Relaxed structures from a DFT study of perovskite BaTiO3 with 2 Gd for Ba and 1 Ba vacancy in 8 formula units; lowest arrangement found, stress-free

They can include metastable forms, forms that only their symmetry keeps from distorting, and reference structures, such as a clean host or a free molecule. Many lattices were held, and may come from another functional. Learned potentials proposed many of the starting structures, and made any amorphous part.

A crystal, started in the perovskite structure (Ba5Gd2Ti8O24), loosely relaxed in PBEsol with the lattice free:
{"group": "P4mm", "cell": {"a": 7.767, "c": 8.184}, "sites": [["Ba", "1a", 0, 0, 0.5088], ["Ba", "2c", 0, 0.5, 0.0071], ["Ba", "2c", 0, 0.5, 0.5039], ["Gd", "1b", 0.5, 0.5, 0.0572], ["Gd", "1b", 0.5, 0.5, 0.5532], ["O", "4d", 0.2599, 0.2599, 0.4843], ["O", "4d", 0.2759, 0.2759, 0.9856], ["O", "4e", 0, 0.2576, 0.2489], ["O", "4e", 0, 0.2579, 0.7449], ["O", "4f", 0.2611, 0.5, 0.2341], ["O", "4f", 0.2613, 0.5, 0.7239], ["Ti", "4d", 0.2478, 0.2478, 0.262], ["Ti", "4d", 0.2492, 0.2492, 0.7684]]}

A crystal, started in the perovskite structure (Ba5Gd2Ti8O24), loosely relaxed in PBEsol with the lattice free:
{"group": "Pmm2", "cell": {"a": 7.648, "b": 7.675, "c": 8.682}, "sites": [["Ba", "1a", 0, 0, 0.0135], ["Ba", "1b", 0, 0.5, 0.0143], ["Ba", "1b", 0, 0.5, 0.5338], ["Ba", "1c", 0.5, 0, 0.5149], ["Ba", "1d", 0.5, 0.5, 0.0343], ["Gd", "1a", 0, 0, 0.5769], ["Gd", "1c", 0.5, 0, 0.0749], ["O", "2e", 0.2474, 0, 0.7306], ["O", "2e", 0.2559, 0, 0.2313], ["O", "2f", 0.2374, 0.5, 0.7716], ["O", "2f", 0.2461, 0.5, 0.2514], ["O", "2g", 0, 0.2346, 0.7554], ["O", "2g", 0, 0.2501, 0.2221], ["O", "2h", 0.5, 0.2349, 0.2514], ["O", "2h", 0.5, 0.2541, 0.7239], ["O", "4i", 0.2093, 0.2207, 0.4841], ["O", "4i", 0.2844, 0.2245, 0.9821], ["Ti", "4i", 0.2424, 0.2491, 0.2834], ["Ti", "4i", 0.2635, 0.2497, 0.777]]}

A crystal, started in the perovskite structure (Ba5Gd2Ti8O24), relaxed in PBEsol with the lattice free:
{"group": "P4mm", "cell": {"a": 7.716, "c": 8.398}, "sites": [["Ba", "1b", 0.5, 0.5, 0.4968], ["Ba", "2c", 0, 0.5, 0.498], ["Ba", "2c", 0, 0.5, 0.9949], ["Gd", "1a", 0, 0, 0.4156], ["Gd", "1b", 0.5, 0.5, 0.9239], ["O", "4d", 0.2182, 0.2182, 0.5216], ["O", "4d", 0.2867, 0.2867, 0.0176], ["O", "4e", 0, 0.2463, 0.2528], ["O", "4e", 0, 0.2589, 0.7783], ["O", "4f", 0.2468, 0.5, 0.2797], ["O", "4f", 0.2583, 0.5, 0.7498], ["Ti", "4d", 0.2375, 0.2375, 0.7367], ["Ti", "4d", 0.2559, 0.2559, 0.227]]}

A crystal, started in the perovskite structure (Ba5Gd2Ti8O24), relaxed in r2SCAN+rVV10 with the lattice free:
{"group": "P4mm", "cell": {"a": 7.744, "c": 8.386}, "sites": [["Ba", "1b", 0.5, 0.5, 0.4974], ["Ba", "2c", 0, 0.5, 0.499], ["Ba", "2c", 0, 0.5, 0.9962], ["Gd", "1a", 0, 0, 0.4183], ["Gd", "1b", 0.5, 0.5, 0.9263], ["O", "4d", 0.2197, 0.2197, 0.5218], ["O", "4d", 0.2849, 0.2849, 0.0166], ["O", "4e", 0, 0.2458, 0.253], ["O", "4e", 0, 0.2578, 0.7774], ["O", "4f", 0.2469, 0.5, 0.2767], ["O", "4f", 0.2582, 0.5, 0.7508], ["Ti", "4d", 0.2374, 0.2374, 0.738], ["Ti", "4d", 0.2554, 0.2554, 0.2266]]}

A crystal, started in the perovskite structure (Ba5Gd2Ti8O24), relaxed in LDA with the lattice free:
{"group": "P4mm", "cell": {"a": 7.688, "c": 8.129}, "sites": [["Ba", "1b", 0.5, 0.5, 0.4972], ["Ba", "2c", 0, 0.5, 0.5011], ["Ba", "2c", 0, 0.5, 0.9986], ["Gd", "1a", 0, 0, 0.4233], ["Gd", "1b", 0.5, 0.5, 0.9315], ["O", "4d", 0.2212, 0.2212, 0.5167], ["O", "4d", 0.2836, 0.2836, 0.0126], ["O", "4e", 0, 0.2451, 0.2529], ["O", "4e", 0, 0.2589, 0.776], ["O", "4f", 0.2464, 0.5, 0.276], ["O", "4f", 0.259, 0.5, 0.7501], ["Ti", "4d", 0.2389, 0.2389, 0.7412], ["Ti", "4d", 0.2541, 0.2541, 0.2307]]}
